(101) surface of α-cristobalite SiO2 bearing 4.9 single silanols per nm², with 1.2 HF per nm² added, recoil ejection of H2O from the surface, 0.8522 eV recoil of H2O as a whole along the outward surface normal, no covalent bonds to the surface, H 0.12 Å below the highest atom, 1.63 nm² cell, 0 K, single trajectory by r²SCAN molecular dynamics (remark: may be off, as the trajectory didn't conserve energy well) -> magnetic moment within the H2O's atomic spheres (at 17.8 fs) 0.00 μB, magnetic moment within the H2O's atomic spheres (at 37.3 fs) 0.00 μB, magnetic moment within the H2O's atomic spheres (at 59.8 fs) 0.00 μB, magnetic moment within the H2O's atomic spheres (at 88.3 fs) 0.00 μB